Computed values

amorphous SiO2 with 4.1 OH per nm², reaction Ru(chd)(CO)3 → Ru(chd)(CO)2* + CO (Ru(chd)(CO)3 = tricarbonyl(1,3-cyclohexadiene)ruthenium) at a full inhibitor layer of (dimethylamino)trimethylsilane (bound by SiMe3(NMe2) + H* → SiC3H9* + C2H7N; 2.8 per nm²), less one molecule per cell,, 1.45 nm² cell, gas at 10 Pa | transition-state theory on rev-vdW-DF2//r²SCAN+rVV10 (remark: not checked against measurements; a product has no bond to the surface, and might desorb; one patch of a glass that a learned potential made; the slab has a lower form; with estimated vibrations) | log10 of the net rate per site in s⁻¹ at 150 °C, ignoring competing reactions: -14.6 | log10 of the net rate per site in s⁻¹ at 250 °C, ignoring competing reactions: -11.9 | log10 of the net rate per site in s⁻¹ at 350 °C, ignoring competing reactions: -10.1